r²SCAN predicts that C on In's site in bixbyite In2O3 in Ia-3 (C2-symmetric In site, charge +1, C relaxed off the site, like an interstitial beside a vacancy) has a distance of the carbon atom from its nominal lattice position of 1.12 Å.